Calculated properties

compound  symmetry  functional  result
Al2 Ca5 In1  I4/mcm, no. 140  r²SCAN  nearest-neighbour spacing d(Al–Al) 2.55 Å; shortest Ca–Al bond length 3.24 Å; shortest Ca–In bond length 3.43 Å
Ca1 Ge2 Mn2  I4/mmm, no. 139  r²SCAN  L* 77; a* (CIELAB colour) -7; color parameter b* 9; C*ab 11
Sr2MnTiO5  Ima2  r2SCAN+U  slope of ln(magnetic moment) vs. ln(volume) 0.07; hydrostatic bulk modulus 120 GPa
Au1 La1 Sn1 Te3  Cmcm, no. 63  r2SCAN+rVV10 shifted to the HSE06 gap  calculated offset of the absorption onset above the band gap 0.80 eV; direct absorption onset at α = 10 μm⁻¹ 1.54 eV; absorption coefficient at 589 nm from direct transitions 28 per μm; ideal solar cell efficiency η (thickness L = 0.5 μm, direct absorption) 10.0 %